Simulation summary

## AgCdLiS4Si in I-4, #82, (112) surface plane
r²SCAN+rVV10 results
surface energy: 0.67 J m-2

## Ag6Al2V in I4/mmm, #139, (001) surface plane
r2SCAN meta-GGA results
surface energy: 0.92 J m-2

## C3GeSi2 in Cmc21, #36, (010) surface plane
r2SCAN meta-GGA results
surface energy: 2.43 J m-2

## Mg2SiO4 in Fd-3m, (310) surface
r2SCAN meta-GGA results
surface energy: 1.84 J m-2

## CuH2O8S2 in P-1, #2, (01-1) surface plane
r²SCAN+U+rVV10 results
surface energy: 0.20 J m-2

## AlOsRu6Ti6 in R-3, #148, (3-2-12) surface plane
r2SCAN meta-GGA results
surface energy: 2.85 J m-2

## KTe3V3 in P-1, #2, (012) surface plane
r²SCAN+rVV10 results
surface energy: 0.33 J m-2

## α-CuV2O6 in P-1, (01-1) surface
r²SCAN+U+rVV10 results
surface energy: 1.14 J m-2

## OsW3Zr2 in R-3m, #166, (01-15) surface plane
r2SCAN meta-GGA results
surface energy: 3.06 J m-2

## CuN2O6 in R-3, #148, (11-20) surface plane
r²SCAN+U+rVV10 results
surface energy: 0.38 J m-2

## CaLa4O6 in C2/m, (130) surface
r2SCAN meta-GGA results
surface energy: 0.64 J m-2

## full-Heusler Fe2TiGe in Fm-3m, (110) surface, no spin
r2SCAN meta-GGA results
surface energy: 2.67 J m-2

## AcAlCoLaO6 in P21/m, #11, (012) surface plane, ISPIN = 1
r2SCAN meta-GGA results
surface energy: 1.74 J m-2

## ordered K0.5Na0.5LaVO4 in P21/m, #11, (110) surface plane
r2SCAN meta-GGA results
remark: perhaps lowered by a distortion
surface energy: 0.76 J m-2

## Ga2GeZr in Cmcm, #63, (151) surface plane
r2SCAN meta-GGA results
surface energy: 1.31 J m-2

## Ba3Au(PF6)8 in Fmm2, (011) surface
r2SCAN meta-GGA results
remark: perhaps lowered by a distortion
surface energy: 0.15 J m-2

## LaVO3 in Pnma, (100) surface
r2SCAN meta-GGA results
surface energy: 1.40 J m-2

## CaO32SSc7V7 in I222, #23, (110) surface plane
r2SCAN meta-GGA results
surface energy: 0.63 J m-2

## BaCoGaGe2 in I4mm, #107, (112) surface plane
r2SCAN meta-GGA results
surface energy: 0.77 J m-2

## ClI2La in I4/m, #87, (130) surface plane
r2SCAN meta-GGA results
surface energy: 0.09 J m-2

## MoN2Sr in P63/mmc, #194, (11-22) surface plane
r2SCAN meta-GGA results
surface energy: 1.07 J m-2

## AgAuPd in Imm2, #44, (110) surface plane
r2SCAN meta-GGA results
surface energy: 1.08 J m-2

## BiO3Sb in Pna21, #33, (010) surface plane
r2SCAN meta-GGA results
surface energy: 0.37 J m-2

## BaCo2La2O8Th in P4/mmm, #123, (102) surface plane
r2SCAN meta-GGA results
surface energy: 0.89 J m-2

## Sc5Ru4Ga in Cmmm, (010) surface
r2SCAN meta-GGA results
surface energy: 1.58 J m-2

## In2Sb4SnZn in I-42m, #121, (101) surface plane
r²SCAN+rVV10 results
surface energy: 0.72 J m-2

## AlB2-type TiB2 in P6/mmm, (11-22) surface
r2SCAN meta-GGA results
surface energy: 3.43 J m-2

## CrMn2O6Sb in P21, #4, (001) surface plane
r²SCAN+U results
surface energy: 1.24 J m-2

## Cu2O3 in Fdd2, (111) surface
r2SCAN meta-GGA results
surface energy: 0.88 J m-2

## Cs2O in P-3m1, #164, (0001) surface plane
r²SCAN+rVV10 results
surface energy: 0.10 J m-2

## I8Mg2Sb4Si in P3m1, #156, (11-20) surface plane
r²SCAN+rVV10 results
surface energy: 0.38 J m-2

## GaGe3Nb5 in P63/mcm, #193, (11-20) surface plane
r2SCAN meta-GGA results
surface energy: 1.83 J m-2